DFT results

Within DD-RSH-CAM, B on N's site in Ta3N5 in Cmcm (on the 4c site with 4 Ta neighbours at a mean 2.14 Å) (remark: an unsure finite-size correction) is found to have a transition level above valence band (+6/+5) of 1.35 eV and a transition level below conduction band (+6/+5) of 0.95 eV.
Within harmonic transition-state theory on RPBE//rev-vdW-DF2, the reaction Ni(CH3CH(CH3)NC(CH2)NCH(CH3)CH3)* → Ni* + CH3CH(CH3)NC(CH2)NCH(CH3)CH3* on Si-terminated NiSi2(111) (remark: no saddle was found on the path) is found to have a log10 of the forward rate constant in s⁻¹ (200 °C) of 13.0, a log10 of the forward rate constant in s⁻¹ (300 °C) of 13.1, a log10 of the forward rate constant in s⁻¹ (400 °C) of 13.1 and a log10 of the backward rate constant in s⁻¹ (300 °C, per site at unit coverages) of 12.4.
gaseous [InF3]2 was studied in PBE0-D3(BJ), where its shortest In-F distance (centre to ligand) equals 1.913 Å, its longest In-F distance (centre to ligand) equals 2.097 Å, its intrinsic atomic orbital charge on the central In equals 1.70 e, its Bader charge on the central In equals 2.12 e and its distance between the two central atoms equals 3.302 Å.
Within r²SCAN on HSE06 geometries, Al on Si's site next to C on Si's site in beta-Si3N4 in P63/m (charge 0, spin 1/2, about C1 symmetry, nucleus: Al with 4 N at 1.81 to 1.93 Å, part of the defect, 3.33 Å from the atom with the most spin) (remark: the isotropic part lacks core polarization) is found to have an isotropic ²⁷Al hyperfine coupling a of -4.92 MHz and an axial ²⁷Al hyperfine coupling b (A∥ = a + 2b) of 0.46 MHz.
Within HSE06, Ga5CoY in P4/mmm, No. 123 (r2SCAN structure) is found to have a product ρλ of resistivity and mean free path (constant mean free path, along a) of 13.9 ×10⁻¹⁶ Ω m², a product ρλ of resistivity and mean free path (constant mean free path, along c) of 29.1 ×10⁻¹⁶ Ω m² and a product ρλ of resistivity and mean free path (constant mean free path, from the conductivity's mean over directions) of 16.8 ×10⁻¹⁶ Ω m².
Within PBEsol, a single Mo adatom on Ru(0001) with 0.25 ML Co substituted into the top layer (remark: not checked against measurements; the added element's arrangement is assumed) is found to have a hopping diffusion barrier in the easiest direction of 0.621 eV.
an O vacancy with added H near the interface of amorphous Al2O3 on amorphous InGaZnO4 (1.5 Å into the amorphous InGaZnO4 from interface 1) was studied in r2SCAN (remark: one site in one model; a nearby site is lower; a lower state of another sort isn't counted; a lower structure may be missing; the passivant doesn't stay bonded at the defect; includes a wider rearrangement of the stack; not checked against measurements), where its binding energy (positive if bound) relative to interstitial H 4.7 Å into the amorphous InGaZnO4 (Fermi level at the VBM of amorphous InGaZnO4) equals -0.27 eV, its binding energy (positive if bound) relative to interstitial H 4.7 Å into the amorphous InGaZnO4 (Fermi level at mid-gap of amorphous InGaZnO4) equals -0.27 eV and its binding energy (positive if bound) relative to interstitial H 4.7 Å into the amorphous InGaZnO4 (Fermi level at the CBM of amorphous InGaZnO4) equals -0.27 eV.
Within r²SCAN ΔSCF on HSE06 geometries, an Al atom (bonded to 3 O at 1.81 to 1.84 Å and 1 Hf at 2.90 Å; 1.6 Å from the defect's centre; 1.2 Å into the amorphous Al2O3 from the interface) at an O vacancy (charge 0; 0.5 Å into the amorphous Al2O3 from the interface) in a stack of amorphous HfO2 on an amorphous Al2O3 substrate (remark: atoms' shifts narrowly missed their lab check; one small model of the interface; the frozen core made Al's shifts 12% off in test molecules) is found to have a core-level Al 2p binding-energy shift (relative to the mean line inside the amorphous Al2O3 without the defect) of -1.47 eV.